Computed values

With transition-state theory on rev-vdW-DF2//r²SCAN+rVV10 (no better than guessing on published processes), we obtain for the initial uptake of (1-ethyl-1,4-cyclohexadiene)(ethylbenzene)ruthenium after the inhibitor ethanol (100 Pa; a layer with a one-molecule gap in each cell wherever it stays) on bare TiN(100) substrate compared with an amorphous Si3N4 substrate exposing 4.3 NH2 and 4.3 NH sites per nm² (p_precursor = 10 Pa) (remark: this method missed its lab check on sticking probabilities; first steps on ideal surfaces, not a film's selectivity; one patch of a glass that a learned potential made; the limits are for a further step that takes 1 s or no time; the slab has a lower form; this approach missed its lab check on selectivity; uptake on Si3N4 is rough; uptake on TiN(100) may be too low) a lower limit of the base-10 logarithm of the rate of uptake on TiN(100) relative to that on Si3N4 at 150 °C of -33.0, a lower limit of the base-10 logarithm of the rate of uptake on TiN(100) relative to that on Si3N4 at 250 °C of -26.5, a lower limit of the base-10 logarithm of the rate of uptake on TiN(100) relative to that on Si3N4 at 350 °C of -22.0, an upper end of the estimated range of log10 of the TiN(100)-to-Si3N4 uptake rate ratio at 150 °C of -26.9, an upper end of the estimated range of log10 of the TiN(100)-to-Si3N4 uptake rate ratio at 250 °C of -22.2 and an upper end of the estimated range of log10 of the TiN(100)-to-Si3N4 uptake rate ratio at 350 °C of -19.0.